Crystal, Space group, System, expt., Method, Remark, Result
ThSbTe, P4/nmm, -, -, r²SCAN, -, bulk modulus 73 GPa
Nd4NiIn, F-43m, -, -, GGA-PBE, -, volume 28.6 Å³/atom
EuSrNF, R3m, -, -, SevenNet-0 (machine-learned potential), -, shear modulus (Hill average) 31.70 GPa; Young's modulus (Hill average) 80.89 GPa; elastic constant C11 112.2 GPa; elastic constant C12 40.15 GPa; elastic constant C13 35.41 GPa; elastic constant C33 97.06 GPa
Al₂NP, R3m, under biaxial strain of +2% in the (0001) plane, -, PET-OMat-S+D3(BJ) (machine-learned potential), -, lowest optical phonon at the zone centre (negative if imaginary) 141.7 cm⁻¹
ZrPdSn, F-43m, -, "a = 6.321 Å (AgAsMg type, powder), density 8.32 g/cm³ (AgAsMg type, powder, X-ray density)", GGA-PBE, -, lattice constant a 6.391 Å; density 8.050 g/cm³; mean distance to the nearest neighbour 2.767 Å; shortest distance from Sn to its first shell of neighbours 2.767 Å; longest distance from Sn to its first shell of neighbours 2.767 Å
WCo₂Ni₂Si₇, R3m, +1% biaxial (0001) strain at constant perpendicular cell length, -, GGA-PBEsol, -, "density of states within about 0.4 eV of the Fermi level 0.347 states/eV per atom; energy relative to the unstrained cell 3.434 meV/atom; mean in-plane stress, positive in tension 4.072 GPa"
HfZrO4, P21, +1.2% biaxial strain in the (001) plane, -, PET-OMAD-S (machine-learned potential), -, volume 11.2 Å³/atom
ordered AlP₀.₈₇₅Sb₀.₁₂₅, Cm, -, -, GFN1-xTB (tight binding), -, lowest optical phonon at the zone centre (negative if imaginary) 29.40 cm⁻¹
CdNi₂O₄, Fd-3m, FM, -, GGA-PBEsol, -, density of states within about 0.4 eV of the Fermi level 0.526 states/eV per atom; spin polarisation near the Fermi level 75.04 %; largest spin moment on one atom 0.737 μB
LiScCo₄Se₈, F-43m, -, -, RPBE+U, -, volume 20.6 Å³/atom
antiperovskite Mn3GaC, Pm-3m, -, -, r²SCAN, doubtful, bulk modulus 127 GPa
Ca₂CdGe, Fmmm, -, -, SevenNet-l3i5 (machine-learned potential), -, volume 25.9 Å³/atom
WZ GaAs, -, -, "GaAs (F-43m): bulk modulus 75.4 GPa (single crystal, 298 K, from single-crystal elastic constants)", GFN1-xTB (tight binding), -, bulk modulus 54 GPa
NbTaN2, P-6m2, -1.5% biaxial strain in the (0001) plane, -, GGA-PBEsol, doubtful, density of states within about 0.4 eV of the Fermi level 0.178 states/eV per atom
Rb₂Ag₄Co₂O₅, P2₁/c, -, -, r²SCAN, -, largest spin moment on one atom 2.490 μB
HfZr3S8, R-3m, -, -, MACE-MPA-0 (machine-learned potential), -, lowest optical phonon at the zone centre (negative if imaginary) 39.72 cm⁻¹